| Crystal | Case | Functional | Remark | Result |
|---|---|---|---|---|
| elementary step BH3* + I* ⟶ BH2* + HI* on I-precovered Mo(321) at 6.3 I per nm² | 1.11 nm² cell | optB88-vdW//rev-vdW-DF2 | not checked against measurements; an adsorbed state may be short-lived | energy change of the surface reaction, each species adsorbed on its own 1.37 eV |
| the reaction Zr(CH3)2* + H* → Zr(CH3)* + CH4* on Al-terminated D023-ZrAl3(110) | - | rev-vdW-DF2 | this method puts whole depositions too far uphill | energy change of the surface reaction, each species adsorbed on its own 0.37 eV |
| *AlH3F + *RuF4 → *RuHF4 + *AlH2F on the mixed Al/Ru-terminated RuAl(110) surface | - | r²SCAN+rVV10//rev-vdW-DF2 | this method puts whole depositions too far uphill; the energy of spin polarization is rev-vdW-DF2's; the slab's lower magnetic state isn't used | energy change of the surface reaction, each species adsorbed on its own -0.39 eV |
| decomposition of surface-bound Ir(CH2CHCH2)3 to surface-bound Ir(CH2CHCH2)2(CH2CCH2) and H on Ir(111) with 5.0 coadsorbed CH3C per nm² | 1.61 nm² cell | rev-vdW-DF2 | this method puts whole depositions too far uphill | energy change of the surface reaction, each species adsorbed on its own -1.96 eV |
| reaction Hf(CH3O)(MeCp)2N* → Hf(MeCp)2N* + CH3O* on Hf/N-terminated HfN(100) | - | optB88-vdW//rev-vdW-DF2 | this method puts whole depositions too far uphill; an adsorbate's ring lies on the surface, and has nearly left its metal | energy change of the surface reaction, each species adsorbed on its own 0.17 eV |
| CH3CH* → CH2CH* + H* on Al/Cu-terminated θ-CuAl2(101) | - | RPBE//rev-vdW-DF2 | not checked against measurements | energy change of the surface reaction, each species adsorbed on its own 0.11 eV |
| the reaction HN(CH3)2* → N(CH3)2* + H* on Si/Ti-terminated Ti5Si3(0001) | - | RPBE//rev-vdW-DF2 | not checked against measurements; the program warned about an electronic state | energy change of the surface reaction, each species adsorbed on its own -1.07 eV |
| Ge(100)(2×1)-I, one I atop each dimer atom | etch step (*Ge)2(*GeI)GeI + H(g) → Ge-H-Ge, with the radical bridging the two atoms whose bond has parted (H• breaking the Ge-Ge dimer bond), 1.28 nm² cell | rev-vdW-DF2//r²SCAN+rVV10 | not checked against measurements; its electronic state is in doubt | energy of the product relative to the separated reactants -1.43 eV |
| reaction RhCp(CO)* → Rh(CO)* + (Cp)* on Rh(100) | - | optB88-vdW//rev-vdW-DF2 | this method puts whole depositions too far uphill; a ligand is bound by another atom than usual; an adsorbate's ring lies on the surface, and has nearly left its metal | energy change of the surface reaction, each species adsorbed on its own -0.32 eV |
| decomposition of SiHCl3* to SiHCl2* + Cl* over silicon-terminated tetragonal MoSi2(112) with preadsorbed oxygen (12.1 atoms/nm²) | 1.24 nm² cell | rev-vdW-DF2 | not checked against measurements; the surface itself rearranges; the layer has a lower arrangement that the search missed; may include a further rebuilding of the surface | energy change of the surface reaction, each species adsorbed on its own -0.11 eV |
| the reaction Ni(PF3)4* → Ni(PF3)3* + PF3* on Al-terminated NiAl(100) | - | optB88-vdW//rev-vdW-DF2 | this method puts whole depositions too far uphill | energy change of the surface reaction, each species adsorbed on its own -3.19 eV |
| bond scission of adsorbed CH3N that gives CH2N* and H* on platinum (111) | - | optB88-vdW//rev-vdW-DF2 | not checked against measurements | energy change of the surface reaction, each species adsorbed on its own 0.35 eV |